At the DFT-PBEsol level, the band of the Hf-O stretch of OH bonded to Hf (mixed with the bend of OH bonded to Hf; the 2nd highest in wavenumber of 3 such; one mode per cell) at the reacting site after the step O-HfCl(OH)2* + H2O → O-Hf(OH)3* + HCl (earlier: HfCl4 binds at O-H and loses Cl as HCl, then H2O replaces the grafted group's Cl with OH, releasing HCl (twice)) on hydroxylated (101) face of α-cristobalite SiO2 with 4.9 OH nm⁻² present as single silanols (1.6 nm² cell) (remark: not checked against measurements; the product may have lower forms) shows an I_IR per cell (E ⊥ surface) of 1.0 km/mol.
According to rev-vdW-DF2, the band of the rock of CH3 bonded to N (mixed with the rock of CH3 bonded to C; rock of CH2 bonded to C and N; the higher in wavenumber of 2 such; 3 modes per cell) at the reacting site after the step N-H* + Hf(NEtMe)4 → N-Hf(NEtMe)3* + HNEtMe on Si(100)-(2×1) surface made up of H–Si–Si–NH2 dimers with all NH2 groups on one side of the row (1.2 nm² cell) (remark: not checked against measurements; the product may have lower forms) has an I_IR per cell (E ⊥ surface) of 8.4 km/mol.
At the rev-vdW-DF2 level, the band of the antisymmetric Mo-Cl stretch of Cl bonded to Mo (mixed with the skeletal bend at Mo bonded to four Cl and N; one mode per cell) at the reacting site before the step N-MoCl4* + NH3 → N-MoCl3(NH2)* + HCl (earlier: MoCl5 binds at N-H and loses Cl as HCl; one surface proton had also moved) on (0001) face of beta-Si3N4 carrying 6.0 NH2 sites and 6.0 NH sites per nm² (1.5 nm² cell) (remark: not checked against measurements; less sure, as it couples to atoms that were held) shows an I_IR per cell (E ⊥ surface) of 0.6 km/mol.
According to r2SCAN+rVV10, the band of the bend of OH bonded to Ga and In (the 2nd highest in wavenumber of 3 such; one mode per cell) at the reacting site after the step O-H* + O-AlCl2* → (O)2AlCl* + HCl (earlier: AlCl3 monomer binds at O-H and loses Cl as HCl) on amorphous InGaZnO4 with 6.9 OH per nm² (1.2 nm² cell) (remark: not checked against measurements; one small patch, and a learned potential made the glass; other bonds also changed, which the equation doesn't show; the product may have lower forms) has an I_IR per cell (E ⊥ surface) of 1.4 km/mol.